Calculated properties

Q: What does DD-r²SCAN give for vanadium (V, which isn't a vacancy) on Y's site in cubic Y2O3 in Ia-3 (on the Y site with 6 O neighbours at a mean 2.28 Å, net spin 1 μB at charge +1 and 2 μB at charge 0) (remark: a real capture probably passes through an excited state; the carrier changes its orbital on the way; from an extrapolated curve; such barriers missed their lab check, and real ones can be far lower)?
A: The classical activation energy for electron capture at charge +1, from the CC diagram is 1.29 eV.

Task: estimate the PBEsol on HSE06 geometries result for Al on Hf's site next to La on Hf's site in HfZrO4 in Pc (polar orthorhombic phase, Hf and Zr in alternate (001) planes, charge -1, spin 1/2, about C1 symmetry) (remark: this charge is never the stable one).
Answer: net unpaired spin on all aluminum atoms combined -0.01 electrons, net unpaired spin on all hafnium atoms combined 0.00 electrons, net unpaired spin on all lanthanum atoms combined 0.01 electrons, net unpaired spin on all oxygen atoms combined 1.00 electrons and net unpaired spin on all zirconium atoms combined -0.01 electrons

Q: What does r²SCAN-D4//ωB97X-D3(BJ) give for the reactant complex of the gas-phase ligand exchange ScCp2Cl + Al(CH3)3 → Sc(CH3)Cp2 + Al(CH3)2Cl (singlet) (remark: not checked against measurements)?
A: The enthalpy relative to the separated reactants at 298 K is -33.3 kJ/mol.

Q: What does DFT-r2SCAN give for a substitutional Re dopant complexed with the vacancy in Au (in the lowest form on its migration path) (remark: the same calculation in PBEsol missed its lab check)?
A: The lowest principal elastic dipole moment (positive sign: defect expands the lattice) is -9.5 eV, the intermediate principal elastic dipole component (sign convention: positive = expansive) is -8.8 eV and the elastic dipole tensor, max. principal value (> 0 for expansion) is -8.8 eV.

Task: estimate the RPBE//r²SCAN+rVV10 result for the reaction N-H* + InEt3 → N-InEt2* + C2H6 (first ligand exchange) on β-Si$_3$N$_4$(0001) terminated with 6.0 NH$_2$ and 6.0 NH groups per nm² (1.50 nm² cell) (remark: r2SCAN+rVV10 missed its lab check on barriers).
Answer: E(TS) − E(adsorbed reactants) 1.27 eV, transition-state energy relative to the separated reactants 1.48 eV, activation barrier for the reverse reaction, starting from the adsorbed products 1.64 eV and overall energy barrier including desorption (largest rise from any state to a subsequent one) 1.48 eV

Q: What does PBE0-D3(BJ)//ωB97X-D3(BJ) give for the reactant complex of the gas-phase protolysis Cu(P(CH3)3)(acac) + HCOOH → Cu(P(CH3)3)(HCOO) + Hacac (singlet; Hacac: acetylacetone (enol), acac: acetylacetonate) (remark: not checked against measurements)?
A: The enthalpy relative to the separated reactants at 298 K is -67.4 kJ/mol.

Task: estimate the r²SCAN on HSE06 geometries result for F on O's site next to N on O's site in monoclinic ZrO2 in P21/c (charge -1, spin 1/2, on the O site with 4 Zr at a mean 2.21 Å and the O site with 3 Zr at a mean 2.09 Å, about C1 symmetry, nucleus: Zr with 6 O at 2.10 to 2.30 Å and 1 F at 2.18 Å, with the most spin) (remark: not checked against measurements).
Answer: quadrupolar coupling constant of ⁹¹Zr -18.6 MHz

Task: estimate the result of a mean-field microkinetic model on rev-vdW-DF2 (worse than guessing on published processes) for CoSi$_2$-on-CoSi$_2$(110) thermal ALD (Co/Si-terminated starting surface, CoH(PF$_3$)$_4$ pulse then SiH$_2$I$_2$ pulse) (doses: 10 Pa for 2 s then 100 Pa for 10 s, with 5 s purges) (remark: this model missed its lab check; growth from the precursor alone may be false; some by-products' volatility is assumed; no growth of CoSi2; that may be false, as this functional puts deposition too far uphill).
Answer: net growth per cycle (GPC) of Co at 200 °C 0.00 atoms/nm², net growth per cycle (GPC) of Si at 200 °C 0.0057 atoms/nm², net growth per cycle (GPC) of Co at 300 °C 0.0070 atoms/nm² and net growth per cycle (GPC) of Si at 300 °C 0.014 atoms/nm²

Q: What does RPBE//rev-vdW-DF2 give for the reaction Ti(N(CH3)2)2Cl2* → Ti(N(CH3)2)2Cl* + Cl* on Si-terminated C49-TiSi2(021) (axes a < c < b) (remark: this method puts whole depositions too far uphill)?
A: The reaction energy at infinite separation of the adsorbed species is -0.34 eV.

Q: What does LAK on r²SCAN geometries give for an O atom (bonded to 4 In; 3.78 Å from the defect) at interstitial H (charge -1; as a hydroxyl; nearest metals In at 2.5 Å, In at 2.6 Å, In at 2.7 Å, In at 2.8 Å and In at 2.9 Å) in a-In$_2$O$_3$ (remark: such values missed their lab check; a learned potential made the glass; it may ionize in a larger cell; metals trap two of the electrons, and in HSE06 such forms are almost never as stable as charge +1; includes a lasting rearrangement of the glass)?
A: The C_Q(¹⁷O) is 3.04 MHz.

Q: What does HSE06+D3(BJ)//r²SCAN+rVV10 give for a 2-atom W cluster on Si(100)-(2×1), with one OH and one H on each dimer, and every OH on the same side of the row (lowest form found, including any reaction with the surface) (remark: the same calculation in r2SCAN+rVV10 missed its lab check; may include a change of the surface itself; an atom lies within the surface; the lowest form lies wholly beneath the top layer; it reacts with the surface, and a lower structure may well be missing)?
A: The energy per atom to break the cluster up completely into isolated adatoms on the surface is 0.22 eV.

Task: estimate the ωB97M-V/SMD//B3LYP-D4 result for the breaking of the Hf-O bond in a cluster model of HfO$_2$, HfF$_3$-OHf(OH)$_3$, by aqueous H$_2$O$_2$ along a pathway that preserves the latter's O-O bond (3 further explicit waters, etchant at 1 mol/L, a path on which the metal first binds the new group) (remark: this method missed its lab check; in ωB97M-V/SMD it lies below a neighboring minimum, so is no barrier from that side; includes the metal's uptake of water; the metal may hold too few waters; forms with a further bridge, which can be much lower, were left out).
Answer: G(TS3, H transfer) − G(isolated reactants) at 25 °C -138.4 kJ/mol

Task: estimate the DFT-HSE06 result for Cr migration by the interstitial mechanism in anatase TiO2 in I41/amd (path: the lowest for long-range travel, charge +3) (remark: a rival form or path lies close; not checked against measurements).
Answer: volume of migration, defined as +∂E$_m$/∂p -1.1 Å3

Q: What does PBE0-D3(BJ)/SMD//B3LYP-D4 give for the aqueous cleavage of the Si-O bond of Si-OH at a bridgehead of the cage Si(OSiH2O)3SiH (a cluster model of SiO2) by water (3 further explicit waters, in pure water, associative path) (remark: this method missed its lab check; in ωB97M-V/SMD it lies below a neighboring minimum, so is no barrier from that side)?
A: The activation free energy from the separated reactants to the first transition state (Si–O bond formation) at 25 °C is 52.1 kJ/mol, the ΔG(TS2, 2 H transfers) vs. separated reactants at 25 °C is 78.0 kJ/mol and the free energy of the third transition state (2 hydrogen transfers) relative to the isolated reactants at 25 °C is 78.1 kJ/mol.

Task: estimate the r²SCAN with semicore states result for an O atom (bonded to 3 In and 1 Zn at 1.92 to 2.48 Å) in amorphous In-Zn oxide (In:Zn = 1:2) (defect-free, quenched sample 5) (remark: such values missed their lab check; a learned potential made the glass).
Answer: C_Q(¹⁷O) -1.94 MHz

Task: estimate the HSE06 on r²SCAN geometries result for an H atom (neighbours Ga at 1.73 Å (which has 4 O), In at 1.82 Å (4 O); nearest O at 2.34 and 2.49 Å) at an O vacancy with one H 4.3 Å away (charge -1; as H on metal; the missing O was bonded to 2 In and 1 Ga; the metals nearest to the vacant site are In at 1.8 Å, In at 2.0 Å, In at 2.2 Å, In at 2.3 Å and In at 3.8 Å) in amorphous In-Ga oxide (In:Ga = 2:1) (remark: such values missed their lab check, which had only other elements; a learned potential made the glass; it may ionize in a larger cell; metals trap two of the electrons, and in HSE06 such forms are almost never as stable as charge +1).
Answer: C_Q(²H) 0.098 MHz and electric field gradient asymmetry parameter 0.07